We ran r2SCAN on NaEuSe2 (space group R-3m) (remark: the magnetic order is undecided) and found that its net moment is 1.50 μB per atom.
When Cs2AgMnCl6 (space group Fm-3m) is calculated with r²SCAN+U+rVV10, the net moment is 0.40 μB per atom.
We ran PBE on NiAs2O6 (space group P-31m) and found that its net moment is 0.00 μB per atom.
When (NS2Cl4)2(SO4) (space group P1) is calculated with r²SCAN+D3, the net moment is 0.00 μB per atom.